Bi$_{2}$Te$_{3}$, 2D sheet, in-plane ε$_{xx}$ = ε$_{yy}$ = +1.5%
functional: HSE06+D4
calculated energy gap: 1.28 eV

orthorhombic BaPbZr$_{2}$O$_{6}$ [Pmm2]
functional: PBEsol
unit-cell parameter a: 4.165 Å
b-axis length: 8.324 Å
cell length c: 4.201 Å
calculated density: 7.103 g/cm^3
mean nearest-neighbour (NN) spacing: 2.180 Å
shortest Ba–neighbor distance in the first coordination shell: 2.854 Å

rhombohedral ordered In$_{0.8}$Ga$_{0.2}$As$_{0.2}$Sb$_{0.8}$ [R-3m]
functional: PET-OMat-S (machine-learned potential)
minimum optical phonon frequency ω$_{min}$ at the Γ point (imaginary modes negative): 24.37 cm^-1

orthorhombic Ag$_{2}$S [Cmcm], (100) plane strained biaxially by -2.4%
functional: PBEsol
remark: doubtful
static ε$_{r}$: 18.4
experiment: unstrained Ag2S (P21/c): static permittivity = 10 (300 K)

cubic NbFeSb [F-43m], under uniaxial strain of +1.5% in the [001] direction
functional: PBEsol
calculated direct gap E$_{g}$,dir: 1.144 eV

tetragonal TiMoRh$_{3}$Co$_{3}$ [P4mm], (001) plane strained biaxially by +1.6%
functional: LDA
DOS near E$_{F}$ (about ±0.2 eV): 0.892 states/eV per atom

trigonal Hf$_{3}$SiNb$_{2}$N$_{6}$ [P-3m1], under uniaxial strain of +0.5% in the [11-20] direction
functional: PBEsol
DOS near E$_{F}$ (about ±0.4 eV): 0.334 states/eV per atom
elastic strain energy: 0.212 meV per atom
uniaxial stress (tension positive): 1.339 GPa

rhombohedral CdSnAs$_{2}$ [R-3m]
functional: r2SCAN
atomic volume: 22.8 Å3/atom